DFT results

r²SCAN predicts that the (100) ordered Ba0.875Sr0.125TiO3 surface [I4mm] (outermost layer a half-occupied layer of Ti8O16, subsurface Ba7SrO8) has a surface energy γ of 1.18 J/m2.
r²SCAN+U predicts that the (100) AlTiW2O8 surface [P-1] (outermost layer 3 O, subsurface O) has a surface energy γ of 1.42 J/m2.